First-principles data

crystal & space group & system & functional & remark & result \\
\hline
CuSrAs & - & film with its surfaces parallel to the (11-20) planes, roughly 8 angstroms thick, using the ordered phase's crystallographic axes, outermost arsenic atoms replaced by bismuth & PBEsol & - & work function Φ 3.4 eV \\
Zn3Pd2Sc3(10-10) slab & P-62m & slab thickness = 17.9 Å & r2SCAN+D3(BJ) & - & density of electronic states g(E) within roughly 0.2 eV on either side of the Fermi level 0.709 states/eV per atom \\
Mo3Nb2N5 & P-6m2 & C_N center (site 3 of 3), 1 in every 20 substituted & r²SCAN & - & ΔE_sub -0.1 eV \\
AlIn2Sb3 & P1 & Zn_Al center, 1 in every 6 substituted & HSE12s & - & density of electronic states g(E) within roughly 0.4 eV on either side of the Fermi level 0.336 states/eV per atom \\
IrTi4Zr(1 0 0) slab & C2/m & slab thickness = 12.1 Å & rev-vdW-DF2 & - & work function Φ 3.4 eV \\
MgAu2F8 & C2/m & sheet, 2 layers & r2SCAN+D3(BJ) & - & calculated smallest valence-to-conduction band gap at the same k-point 2.353 eV \\
CrY3BeS7 & P63 & neutral Cu_i center, 24-atom host supercell & r²SCAN & not the ground state & net spin magnetization integrated over the cell 7 μB; highest spin moment of any atom 3.193 μB \\
RhCsSe2 & R3m & neutral V_Cs center, 28-atom host supercell & PBEsol & - & calculated largest spacing between adjacent energy levels near the Fermi level 0.867 eV; calculated HOMO-LUMO gap 0.000 eV \\
WV2 & - & film with its surfaces parallel to the (10-10) planes, ~11 Å slab cut parallel to the {211} planes of the cubic parent structure & PBEsol & - & work function Φ 4.0 eV \\
triclinic iridium ditelluride & P-1 & As_Te center (site 3 of 5), 1 in every 30 substituted & r2SCAN+SOC & - & density of electronic states g(E) within roughly 0.4 eV on either side of the Fermi level 0.398 states/eV per atom \\
IrNi4 & I4/m & (100) surface, 8.4 Å film & HSE06 & - & net magnetic moment μ 0.9 μ_B/atom \\
bismuth tetratitanate & P-1 & S_O center (site 5 of 6), 1 in every 22 substituted & mBEEF & doubtful: it includes the strain energy of another functional's geometry & ΔE_sub 4.2 eV \\